Computed values

With HSE06, we obtain for zirconium interstitial migration in ordered zinc blende InGaAs2 (+2 charge state) a barrier height for (0 0 1) in-plane migration of 1.15 eV.
Calculations on the (10-1) facet of KMnHP3O10 (C2/c) (terminated by O (out of PO) over P (out of PO) and 2 O) with r²SCAN+U yield a surface energy γ of 0.37 J/m2.
Calculations on the P_Si–Hf_Si center in β-Si3N4 with HSE06 yield a metastable (+/0) donor level above the valence band of 3.97 eV, a metastable (+/0) donor level below the conduction band of 1.81 eV, a metastable (0/-) acceptor level above the valence band of 3.41 eV, a metastable (0/-) acceptor level below the conduction band of 2.36 eV, a metastable (-/2-) double acceptor level above the valence band of 4.95 eV and a metastable (-/2-) double acceptor level below the conduction band of 0.82 eV.
With r2SCAN, we obtain for the (0001) facet of ScRe2 (P6_3/mmc) (terminated by Sc over 3 Re) a work function of 2.56 eV.
With r²SCAN+rVV10, we obtain for a random alloy of In0.244Ga0.756As (F-43m) a formation energy from the elements of -0.41 eV atom⁻¹.
Calculations on iron interstitial migration in bixbyite In2O3 (+3 charge state, unpaired electrons: 5) with CCSD(T) embedded in RPA+ (remark: this method missed its lab check) yield a migration energy for three-dimensional diffusion of 1.22 eV.
With r²SCAN+U+rVV10, we obtain for Ag3NiBr8 (C2/m) a formation energy from the elements of -0.37 eV atom⁻¹.
With r²SCAN+rVV10, we obtain for the neutral point defect V_Si in La5Si2P2 (Cmce) (in the silicon-rich limit) a formation energy before geometry optimization of 2.93 eV.